At the HSE level, monoclinic AlSrH3 (space group P2_1/m, No. 11) shows a calculated minimum direct energy gap of 1.52 eV, a ρ of 2.73 g cm⁻³ and an energy relative to the most stable decomposition products of 75 meV atom⁻¹.